Computed values

At the DD-PBE0 on HSE06 geometries level, Ca on the Sn site (CaSn) in tetragonal rutile stannic oxide (charge 0, spin 1, about C2v symmetry, nucleus: Sn with 6 O at 2.00 to 2.13 Å, 2.13 Å from the atom with the most spin, mean of 2 alike) (remark: the isotropic part lacks core polarization) shows an isotropic component of the tin-119 hyperfine tensor of 73.7 MHz and an anisotropic ¹¹⁹Sn hyperfine coupling constant b (A∥ = a + 2b) of 2.57 MHz.